InGa4P3As2 [I-4m2], O substituting for As, 1 in 6 by GGA-PBEsol -> substitution energy E_sub -1.38 eV
InGa2AlN2P2 [P1, triclinic] by TM (remark: doubtful: it includes the strain energy of another functional's geometry) -> formation energy referenced to the Cm phases of In3AlN2P2 and Ga3AlN2P2 40.40 meV per atom
InSeF [C2/m, monoclinic] by DFT-LDA (remark: without LO-TO splitting) -> top zone-centre optical mode 369 cm^-1
WMoSe2Te2 [Cm, monoclinic], two-dimensional structure, 2 layers by HSE06+D3 -> calculated smallest direct gap 1.557 eV
CeAu4Zn2 [I4/mmm, tetragonal], nickel incorporated on the gold sublattice (NiAu), 1 in 16 by GGA-PBEsol -> a 6.857 angstrom, c lattice constant 5.266 angstrom, ⟨d_NN⟩ (dopant site, 11-fold coordination) 2.802 angstrom, change in average atomic volume -1.573 %
MgCo3Al2(110) surface [P4/mmm, tetragonal], 4.0 Å film by r²SCAN (remark: doubtful: it includes the strain energy of another functional's geometry) -> surface energy σ 1.70 J/m2
Hf5Zr2C3N4 [Cm], S substituting for N (site 3 of 4), 1 in 12 by HSE -> substitution energy E_sub 1.88 eV
ordered In0.5Sc0.5N(010) surface [Pmc21, orthorhombic], 18.3 Å film by r²SCAN -> calculated smallest direct gap 1.950 eV
LiTlSe2(110) surface [I-42d, tetragonal], 8.4 Å film by r²SCAN -> surface energy σ 0.36 J/m2
Ta3NbZn4 [I4mm] by HSE -> bulk modulus K 123 GPa
KIrS2(11-20) surface [R3m, rhombohedral], 16.6 Å film by HISS+SOC -> E_vac − E_CBM 2.28 eV
AgMnSe2(11-20) surface [R3m, rhombohedral], 5.5 Å film by HSE (remark: not the ground state; doubtful: it includes the strain energy of another functional's geometry) -> surface energy σ 0.26 J/m2
MnPt2Sn4(0001) surface [R-3m, rhombohedral], 9.1 Å film by GGA-PBEsol -> calculated band-gap energy 0.00 eV
Sr2MgIr4Sb3 [C222, orthorhombic], palladium incorporated on the iridium sublattice (PdIr) (site 1 of 3), 1 in 12 by HSEsol -> electronic density of states near the Fermi level (within about 0.4 eV) 0.405 states/eV per atom
Hf2RhAu3 [P4mm], neutral Au vacancy (next to 1 Au, 5 Hf and 4 Rh), 24-atom cell by r²SCAN -> average outward displacement of the defect's nearest neighbors -0.044 angstrom, maximum host-atom displacement Δr_max 0.171 angstrom
CoCu7 [I4/mmm], neutral Cu vacancy (site 3 of 3), 32-atom cell by GGA-PBEsol -> electronic density of states near the Fermi level (within about 0.4 eV) 0.709 states/eV per atom, net spin magnetic moment per cell 0.000 Bohr magnetons, largest on-site spin moment 1.323 Bohr magnetons
Ba4BiSe2 [I41/amd], Y substituting for Ba, 1 in 16 by r²SCAN -> substitution energy E_sub 1.25 eV
Sn3AsTe2(001) surface [C2/m, monoclinic], 6.6 Å film by HISS+SOC -> electronic density of states near the Fermi level (within about 0.2 eV) 0.301 states/eV per atom
InGa2As2Sb [Cm], (010) surface, 4.2 Å film by GGA-PBEsol -> VBM depth below vacuum 5.06 eV
BaCrS2 [P4/nmm, tetragonal], aluminum incorporated on the chromium sublattice (AlCr), 1 in 8 by PBEsol+DMFT -> largest long-lived d-shell local moment in the paramagnetic state 4.218 Bohr magnetons, max. d-shell μ_inst 4.308 Bohr magnetons
Ca2AgIn [Pmma, orthorhombic] by HSE -> calculated band-gap energy 0.00 eV
ordered GaP0.5As0.5, (0001)-oriented slab, about 13 Å thick, with Al for the outermost Ga by rMGGAC -> calculated band-gap energy 0.00 eV
Au7Al3 [P63mc, hexagonal], cadmium incorporated on the aluminum sublattice (CdAl), 1 in 12 by SevenNet-0 (machine-learned potential) -> substitution energy E_sub 0.45 eV
Ti2V2W3(10-11) surface [R-3m, rhombohedral], 7.5 Å film by r²SCAN -> average nearest-neighbor distance 2.605 angstrom, z_max − z_min of the slab's atomic positions 6.764 angstrom, minimum interatomic distance 2.576 angstrom